[DFT (r2SCAN)] TiSnO4 (I41md) (remark: signs depend on the cell's orientation): purely electronic Pockels coefficient r51 = 0.07 pm/V, purely electronic Pockels coefficient r13 = 0.08 pm/V, purely electronic Pockels coefficient r33 = -0.41 pm/V
[DFT (r2SCAN)] melilite-type Be2Nd2O7Si (remark: signs depend on the cell's orientation): purely electronic Pockels coefficient r41 = -0.18 pm/V, purely electronic Pockels coefficient r63 = -0.17 pm/V
[r2SCAN and r2SCAN+rVV10] HgZn2Se3 (Cc) (remark: signs depend on the cell's orientation): purely electronic Pockels coefficient r33 = -4.45 pm/V, purely electronic Pockels coefficient r21 = -3.14 pm/V, purely electronic Pockels coefficient r62 = -3.16 pm/V, purely electronic Pockels coefficient r23 = 2.23 pm/V, purely electronic Pockels coefficient r11 = 3.26 pm/V, purely electronic Pockels coefficient r51 = 2.19 pm/V
[r2SCAN and r2SCAN+rVV10] In2MgTe4 (I-4, #82) (remark: signs depend on the cell's orientation): purely electronic Pockels coefficient r63 = -4.99 pm/V, purely electronic Pockels coefficient r41 = -4.87 pm/V, purely electronic Pockels coefficient r51 = 0.82 pm/V, purely electronic Pockels coefficient r13 = 0.84 pm/V
[DFT (r2SCAN)] Al2As3Ga (Cc, #9) (remark: signs depend on the cell's orientation): purely electronic Pockels coefficient r33 = 2.47 pm/V, purely electronic Pockels coefficient r21 = 1.69 pm/V, purely electronic Pockels coefficient r62 = 1.69 pm/V, purely electronic Pockels coefficient r11 = -1.69 pm/V, purely electronic Pockels coefficient r42 = -1.19 pm/V, purely electronic Pockels coefficient r51 = -1.19 pm/V
[r2SCAN and r2SCAN+rVV10] MoSe2 (P-6m2, #187) (remark: signs depend on the cell's orientation): purely electronic Pockels coefficient r22 = -0.08 pm/V
[DFT (r2SCAN)] CdLi2O4Si (Pmn21, #31) (remark: signs depend on the cell's orientation): purely electronic Pockels coefficient r33 = 0.18 pm/V, purely electronic Pockels coefficient r23 = -0.16 pm/V, purely electronic Pockels coefficient r13 = 0.16 pm/V, purely electronic Pockels coefficient r42 = -0.15 pm/V, purely electronic Pockels coefficient r51 = 0.16 pm/V
[r2SCAN and r2SCAN+rVV10] Mg2HgCdSe4 (I-42m) (remark: signs depend on the cell's orientation): purely electronic Pockels coefficient r41 = 2.67 pm/V, purely electronic Pockels coefficient r63 = 2.59 pm/V
[DFT (r2SCAN)] AgZnAsO4 (I-4) (remark: signs depend on the cell's orientation): purely electronic Pockels coefficient r63 = -0.73 pm/V, purely electronic Pockels coefficient r13 = -0.46 pm/V, purely electronic Pockels coefficient r51 = -0.50 pm/V, purely electronic Pockels coefficient r41 = -0.78 pm/V
[r2SCAN and r2SCAN+rVV10] GeSe2 (Fdd2, #43) (remark: signs depend on the cell's orientation): purely electronic Pockels coefficient r51 = 4.89 pm/V, purely electronic Pockels coefficient r13 = 4.23 pm/V, purely electronic Pockels coefficient r33 = 1.78 pm/V, purely electronic Pockels coefficient r23 = -1.50 pm/V, purely electronic Pockels coefficient r42 = -1.75 pm/V
[DFT (r2SCAN)] CaO2SSn (P4mm, #99) (remark: signs depend on the cell's orientation): purely electronic Pockels coefficient r33 = 2.35 pm/V, purely electronic Pockels coefficient r13 = 1.39 pm/V, purely electronic Pockels coefficient r51 = 1.18 pm/V
[DFT (r2SCAN)] Na2O4SiZn (Pna21, #33) (remark: signs depend on the cell's orientation): purely electronic Pockels coefficient r42 = 0.17 pm/V, purely electronic Pockels coefficient r23 = 0.17 pm/V, purely electronic Pockels coefficient r51 = -0.18 pm/V, purely electronic Pockels coefficient r13 = -0.18 pm/V, purely electronic Pockels coefficient r33 = -0.03 pm/V
[r2SCAN and r2SCAN+rVV10] AgAlGeSe4 (I-4, #82) (remark: signs depend on the cell's orientation): purely electronic Pockels coefficient r41 = -3.25 pm/V, purely electronic Pockels coefficient r63 = -3.20 pm/V, purely electronic Pockels coefficient r51 = 0.11 pm/V, purely electronic Pockels coefficient r13 = 0.11 pm/V
[DFT (r2SCAN)] O6WY2 (P212121, #19) (remark: signs depend on the cell's orientation): purely electronic Pockels coefficient r63 = 0.13 pm/V, purely electronic Pockels coefficient r41 = 0.13 pm/V, purely electronic Pockels coefficient r52 = 0.13 pm/V
[DFT (r2SCAN)] half-Heusler NbRuSb (F-43m, #216) (remark: signs depend on the cell's orientation): purely electronic Pockels coefficient r41 = -0.83 pm/V
[DFT (r2SCAN)] C4Mg3O12Sr (R32, #155) (remark: signs depend on the cell's orientation): purely electronic Pockels coefficient r11 = -0.71 pm/V, purely electronic Pockels coefficient r41 = 0.00 pm/V
[DFT (r2SCAN)] AgSe2Y (P-421m, #113) (remark: signs depend on the cell's orientation): purely electronic Pockels coefficient r41 = 0.23 pm/V, purely electronic Pockels coefficient r63 = 0.21 pm/V
[r2SCAN and r2SCAN+rVV10] Bi2SSe2 (R3m, #160) (remark: signs depend on the cell's orientation): purely electronic Pockels coefficient r33 = -1.52 pm/V, purely electronic Pockels coefficient r51 = -1.47 pm/V, purely electronic Pockels coefficient r13 = -0.88 pm/V, purely electronic Pockels coefficient r22 = -1.46 pm/V
[DFT (r2SCAN)] Bi2CaHfO6 (R3, #146) (remark: signs depend on the cell's orientation): purely electronic Pockels coefficient r33 = -0.87 pm/V, purely electronic Pockels coefficient r13 = -1.07 pm/V, purely electronic Pockels coefficient r51 = -1.13 pm/V, purely electronic Pockels coefficient r22 = -0.42 pm/V, purely electronic Pockels coefficient r41 = 0.00 pm/V, purely electronic Pockels coefficient r11 = -0.32 pm/V
[DFT (r2SCAN)] GaInS2Se2Zn (P1, #1) (remark: signs depend on the cell's orientation): purely electronic Pockels coefficient r41 = -2.72 pm/V, purely electronic Pockels coefficient r52 = -2.76 pm/V, purely electronic Pockels coefficient r63 = -2.79 pm/V, purely electronic Pockels coefficient r43 = -0.30 pm/V, purely electronic Pockels coefficient r11 = -0.23 pm/V, purely electronic Pockels coefficient r53 = -0.20 pm/V
[DFT (r2SCAN)] Cu3NbSe3Te (R3m, #160) (remark: signs depend on the cell's orientation): purely electronic Pockels coefficient r33 = -1.48 pm/V, purely electronic Pockels coefficient r13 = 1.00 pm/V, purely electronic Pockels coefficient r51 = 0.97 pm/V, purely electronic Pockels coefficient r22 = 0.40 pm/V
[DFT (r2SCAN)] sillenite-type Bi12O20Ti (remark: signs depend on the cell's orientation): purely electronic Pockels coefficient r41 = 0.65 pm/V
[DFT (r2SCAN)] HoHO (F-43m) (remark: signs depend on the cell's orientation): purely electronic Pockels coefficient r41 = -0.88 pm/V
[DFT (r2SCAN)] GaO3Sc (P63cm, #185) (remark: signs depend on the cell's orientation): purely electronic Pockels coefficient r33 = -0.28 pm/V, purely electronic Pockels coefficient r51 = 0.14 pm/V, purely electronic Pockels coefficient r13 = 0.14 pm/V